Simulation summary

Crystal, System, Functional, Remark, Free-surface segregation energy from a substitutional site in bulk Cu (negative if bound) (solute at its most stable site on either fracture surface) [eV]
Cu (fcc) sigma-3 (111)[1-10] symmetric tilt grain boundary containing Ca, solute concentration at the boundary of 1 atom/0.66 nm², r2SCAN meta-GGA, not checked against measurements, -2.44